r2SCAN + spin-orbit coupling gives LaPtAl [Pnma, no. 62] (structure optimized with r2SCAN, axes chosen so that c > a > b) a ρλ along the a axis at constant λ of 26.3 ×10⁻¹⁶ Ω m², a product of bulk resistivity and electron mean free path for current along b, with constant mean free path of 31.7 ×10⁻¹⁶ Ω m², a c-axis ρ₀λ figure of merit in the constant-mean-free-path approximation of 52.5 ×10⁻¹⁶ Ω m² and a constant-mean-free-path ρλ (harmonic mean over the three principal axes) of 33.8 ×10⁻¹⁶ Ω m².
HSE06 hybrid DFT predicts that Au2Be [I4/mmm] (remark: not checked against measurements) has a ρλ along the a axis at constant λ of 8.60 ×10⁻¹⁶ Ω m², a c-axis ρ₀λ figure of merit in the constant-mean-free-path approximation of 8.64 ×10⁻¹⁶ Ω m² and an orientation-averaged ρ₀λ figure of merit in the constant-mean-free-path approximation of 8.61 ×10⁻¹⁶ Ω m².
r2SCAN + spin-orbit coupling predicts that RuB2 [Pmmn] (r2SCAN structure, axes a < c < b) has a ρλ along the a axis at constant λ of 26.9 ×10⁻¹⁶ Ω m², a product of bulk resistivity and electron mean free path for current along b, with constant mean free path of 13.8 ×10⁻¹⁶ Ω m², a c-axis ρ₀λ figure of merit in the constant-mean-free-path approximation of 24.1 ×10⁻¹⁶ Ω m² and a constant-mean-free-path ρλ (harmonic mean over the three principal axes) of 19.8 ×10⁻¹⁶ Ω m².
DFT (PBEsol) gives PdBi [P6_3/mmc, no. 194] (r²SCAN geometry) a ρλ along the a axis at constant λ of 9.72 ×10⁻¹⁶ Ω m², a c-axis ρ₀λ figure of merit in the constant-mean-free-path approximation of 11.6 ×10⁻¹⁶ Ω m² and a constant-mean-free-path ρλ (harmonic mean over the three principal axes) of 10.3 ×10⁻¹⁶ Ω m².
LAK gives Ba3Cd2As4 [C2/m, no. 12] (r2SCAN-optimized geometry with lattice parameters b < c < a) (remark: without dispersion, so weakly bound layers or chains may lie too far apart; its Fermi surface is small, so slight doping could change this greatly; it has a gap, or nearly one, in some functional, so may be no metal) a constant-mean-free-path ρλ (harmonic mean over the three principal axes) of 673 ×10⁻¹⁶ Ω m².
HSE06 hybrid DFT gives ZrNi4Zn [F-43m, no. 216] (r²SCAN geometry) a ρ₀λ product (constant mean free path approximation) of 16.3 ×10⁻¹⁶ Ω m².
r2SCAN meta-GGA predicts that CaPdSi [P2_1/c, no. 14] (structure optimized with r2SCAN, axes chosen so that c > a > b) has a constant-mean-free-path ρλ (harmonic mean over the three principal axes) of 26.3 ×10⁻¹⁶ Ω m².
r2SCAN meta-GGA predicts that SrRh2As2 [I4/mmm] (r2SCAN structure) has a ρλ along the a axis at constant λ of 14.0 ×10⁻¹⁶ Ω m², a c-axis ρ₀λ figure of merit in the constant-mean-free-path approximation of 16.7 ×10⁻¹⁶ Ω m² and a constant-mean-free-path ρλ (harmonic mean over the three principal axes) of 14.8 ×10⁻¹⁶ Ω m².
DFT (PBEsol) gives NaCu4Sb2 [R-3m, no. 166] (r²SCAN geometry) a ρλ along the a axis at constant λ of 13.6 ×10⁻¹⁶ Ω m², a c-axis ρ₀λ figure of merit in the constant-mean-free-path approximation of 501 ×10⁻¹⁶ Ω m² and a constant-mean-free-path ρλ (harmonic mean over the three principal axes) of 20.2 ×10⁻¹⁶ Ω m².
LAK predicts that Lu2Pd2In [P4/mbm, no. 127] (r²SCAN geometry) has a ρλ along the a axis at constant λ of 26.5 ×10⁻¹⁶ Ω m², a c-axis ρ₀λ figure of merit in the constant-mean-free-path approximation of 15.8 ×10⁻¹⁶ Ω m² and a constant-mean-free-path ρλ (harmonic mean over the three principal axes) of 21.6 ×10⁻¹⁶ Ω m².
r2SCAN meta-GGA gives LaIr3 [R-3m] (r2SCAN structure) a ρλ along the a axis at constant λ of 16.6 ×10⁻¹⁶ Ω m², a c-axis ρ₀λ figure of merit in the constant-mean-free-path approximation of 16.9 ×10⁻¹⁶ Ω m² and a constant-mean-free-path ρλ (harmonic mean over the three principal axes) of 16.7 ×10⁻¹⁶ Ω m².
LAK gives Li2LaTa2O7 [I4/mmm, no. 139] (r²SCAN geometry) a ρλ along the a axis at constant λ of 26.3 ×10⁻¹⁶ Ω m², a c-axis ρ₀λ figure of merit in the constant-mean-free-path approximation of 12300 ×10⁻¹⁶ Ω m² and a constant-mean-free-path ρλ (harmonic mean over the three principal axes) of 39.4 ×10⁻¹⁶ Ω m².
DFT (PBEsol) gives La3Ni3Zn [Cmcm, no. 63] (crystal structure from r²SCAN, cell edges a, b, c in order of increasing length) a ρλ along the a axis at constant λ of 15.1 ×10⁻¹⁶ Ω m², a product of bulk resistivity and electron mean free path for current along b, with constant mean free path of 27.0 ×10⁻¹⁶ Ω m², a c-axis ρ₀λ figure of merit in the constant-mean-free-path approximation of 20.3 ×10⁻¹⁶ Ω m² and a constant-mean-free-path ρλ (harmonic mean over the three principal axes) of 19.7 ×10⁻¹⁶ Ω m².
HSE06 hybrid DFT gives L21 Cu2ZrAl (r²SCAN geometry) a ρ₀λ product (constant mean free path approximation) of 12.5 ×10⁻¹⁶ Ω m².
HSE06 hybrid DFT gives MgRuSn4 [I4/mcm] (r2SCAN structure) a ρλ along the a axis at constant λ of 79.6 ×10⁻¹⁶ Ω m², a c-axis ρ₀λ figure of merit in the constant-mean-free-path approximation of 24.4 ×10⁻¹⁶ Ω m² and a constant-mean-free-path ρλ (harmonic mean over the three principal axes) of 45.3 ×10⁻¹⁶ Ω m².
r2SCAN meta-GGA predicts that BaIr2Si2 [P2_1/c, no. 14] (r2SCAN-optimized geometry with lattice parameters b < c < a) has a constant-mean-free-path ρλ (harmonic mean over the three principal axes) of 35.6 ×10⁻¹⁶ Ω m².
HSE06 hybrid DFT predicts that Pt5SnP [P4/mmm, no. 123] (r²SCAN geometry) (remark: the lattice has imaginary phonons at 295 K in one or more functionals) has a ρλ along the a axis at constant λ of 20.4 ×10⁻¹⁶ Ω m², a c-axis ρ₀λ figure of merit in the constant-mean-free-path approximation of 14.0 ×10⁻¹⁶ Ω m² and a constant-mean-free-path ρλ (harmonic mean over the three principal axes) of 17.7 ×10⁻¹⁶ Ω m².
LAK predicts that Ba5Ga5Pb [P-6m2, no. 187] (r²SCAN geometry) has a ρλ along the a axis at constant λ of 34.8 ×10⁻¹⁶ Ω m², a c-axis ρ₀λ figure of merit in the constant-mean-free-path approximation of 43.4 ×10⁻¹⁶ Ω m² and a constant-mean-free-path ρλ (harmonic mean over the three principal axes) of 37.2 ×10⁻¹⁶ Ω m².
r2SCAN + spin-orbit coupling gives Lu5Sn3 [P63/mcm] (r2SCAN structure) a ρλ along the a axis at constant λ of 47.2 ×10⁻¹⁶ Ω m², a c-axis ρ₀λ figure of merit in the constant-mean-free-path approximation of 32.7 ×10⁻¹⁶ Ω m² and a constant-mean-free-path ρλ (harmonic mean over the three principal axes) of 41.2 ×10⁻¹⁶ Ω m².
r2SCAN meta-GGA predicts that MgCd [Pmma, no. 51] (structure optimized with r2SCAN, axes chosen so that c > a > b) has a ρλ along the a axis at constant λ of 13.0 ×10⁻¹⁶ Ω m², a product of bulk resistivity and electron mean free path for current along b, with constant mean free path of 11.1 ×10⁻¹⁶ Ω m², a c-axis ρ₀λ figure of merit in the constant-mean-free-path approximation of 15.2 ×10⁻¹⁶ Ω m² and a constant-mean-free-path ρλ (harmonic mean over the three principal axes) of 12.9 ×10⁻¹⁶ Ω m².
DFT (PBEsol) gives MgNi2P [Pnma, no. 62] (DFT structure at the r2SCAN level, a axis longest and c shortest) a ρλ along the a axis at constant λ of 38.0 ×10⁻¹⁶ Ω m², a product of bulk resistivity and electron mean free path for current along b, with constant mean free path of 21.7 ×10⁻¹⁶ Ω m², a c-axis ρ₀λ figure of merit in the constant-mean-free-path approximation of 19.2 ×10⁻¹⁶ Ω m² and a constant-mean-free-path ρλ (harmonic mean over the three principal axes) of 24.1 ×10⁻¹⁶ Ω m².
DFT (PBEsol) gives CaPtSi [P2_1/c, no. 14] (structure optimized with r2SCAN, axes chosen so that c > a > b) a constant-mean-free-path ρλ (harmonic mean over the three principal axes) of 34.5 ×10⁻¹⁶ Ω m².
HSE06 hybrid DFT predicts that Y3GaC [Pm-3m, no. 221] (r²SCAN geometry) (remark: its Fermi surface is small, so slight doping could change this greatly) has a ρ₀λ product (constant mean free path approximation) of 273 ×10⁻¹⁶ Ω m².
r2SCAN meta-GGA gives L12 Cu3Au [Pm-3m] (r2SCAN structure) a ρ₀λ product (constant mean free path approximation) of 9.21 ×10⁻¹⁶ Ω m².
r2SCAN + spin-orbit coupling gives LaNi [Cmcm] (r2SCAN structure, axes a < c < b) a ρλ along the a axis at constant λ of 11.4 ×10⁻¹⁶ Ω m², a product of bulk resistivity and electron mean free path for current along b, with constant mean free path of 20.6 ×10⁻¹⁶ Ω m², a c-axis ρ₀λ figure of merit in the constant-mean-free-path approximation of 8.88 ×10⁻¹⁶ Ω m² and a constant-mean-free-path ρλ (harmonic mean over the three principal axes) of 12.1 ×10⁻¹⁶ Ω m².
HSE06 hybrid DFT predicts that Nb5Ni4P4 [I4/m, no. 87] (r²SCAN geometry) has a ρλ along the a axis at constant λ of 29.4 ×10⁻¹⁶ Ω m², a c-axis ρ₀λ figure of merit in the constant-mean-free-path approximation of 20.6 ×10⁻¹⁶ Ω m² and a constant-mean-free-path ρλ (harmonic mean over the three principal axes) of 25.7 ×10⁻¹⁶ Ω m².
DFT (PBEsol) predicts that MoNiP [P-62m, no. 189] (r²SCAN geometry) has a ρλ along the a axis at constant λ of 16.0 ×10⁻¹⁶ Ω m², a c-axis ρ₀λ figure of merit in the constant-mean-free-path approximation of 16.8 ×10⁻¹⁶ Ω m² and a constant-mean-free-path ρλ (harmonic mean over the three principal axes) of 16.2 ×10⁻¹⁶ Ω m².
r2SCAN meta-GGA predicts that La2MgCu2 [P4/mbm, no. 127] (r²SCAN geometry) has a ρλ along the a axis at constant λ of 16.4 ×10⁻¹⁶ Ω m², a c-axis ρ₀λ figure of merit in the constant-mean-free-path approximation of 15.4 ×10⁻¹⁶ Ω m² and a constant-mean-free-path ρλ (harmonic mean over the three principal axes) of 16.1 ×10⁻¹⁶ Ω m².
HSE06 hybrid DFT gives CaZnGe [P6_3/mmc, no. 194] (r²SCAN geometry) (remark: its Fermi surface is small, so slight doping could change this greatly) a ρλ along the a axis at constant λ of 316 ×10⁻¹⁶ Ω m², a c-axis ρ₀λ figure of merit in the constant-mean-free-path approximation of 301 ×10⁻¹⁶ Ω m² and a constant-mean-free-path ρλ (harmonic mean over the three principal axes) of 311 ×10⁻¹⁶ Ω m².
HSE06 hybrid DFT predicts that Sc3SnC [Pm-3m, no. 221] (r²SCAN geometry) has a ρ₀λ product (constant mean free path approximation) of 19.8 ×10⁻¹⁶ Ω m².
DFT (PBEsol) predicts that BaRhGe3 [I4mm] (r2SCAN structure) has a ρλ along the a axis at constant λ of 22.4 ×10⁻¹⁶ Ω m², a c-axis ρ₀λ figure of merit in the constant-mean-free-path approximation of 16.7 ×10⁻¹⁶ Ω m² and a constant-mean-free-path ρλ (harmonic mean over the three principal axes) of 20.1 ×10⁻¹⁶ Ω m².
r2SCAN meta-GGA gives YPtP [P-6m2, no. 187] (r²SCAN geometry) a ρλ along the a axis at constant λ of 18.7 ×10⁻¹⁶ Ω m², a c-axis ρ₀λ figure of merit in the constant-mean-free-path approximation of 16.2 ×10⁻¹⁶ Ω m² and a constant-mean-free-path ρλ (harmonic mean over the three principal axes) of 17.8 ×10⁻¹⁶ Ω m².